First-principles data

Formula & Symmetry & System & Functional & Remark & m$_e$* [m_e] \\
\hline
triclinic C$_6$H$_{14}$N$_4$O$_4$Te$_2$ & P-1 & - & DFT (LDA) & - & 4.26 \\
trigonal LuAgMo$_2$O$_8$ & P-3m1 & under 15 GPa & DFT-PBEsol & - & 1.40 \\
rhombohedral Ca$_4$NiS$_6$ & R-3c & - & DFT-PBEsol & doubtful: the gap is so narrow that the bands may be inverted & 0.37 \\
triclinic C$_{16}$H$_{10}$CdN$_4$O$_2$ & P-1 & - & N12 & doubtful & 8.09 \\
anti-Ruddlesden–Popper Ca$_4$As$_2$O & I4/mmm & +1.5% biaxial strain in (100), no Poisson relaxation & DFT (r2SCAN) & - & 0.31 \\
tetragonal cadmium silicon phosphide & I-42d & uniaxial strain ∥ [110]: -2.4%, transverse dimensions constant & mTASK & - & 0.33 \\
monoclinic PbSn$_4$O$_9$ & C2 & - & WC & - & 1.56 \\
monoclinic C$_4$H$_9$Cl$_2$F$_3$O$_3$PSSb & P2$_1$/c & - & rVV10 & - & 2.44 \\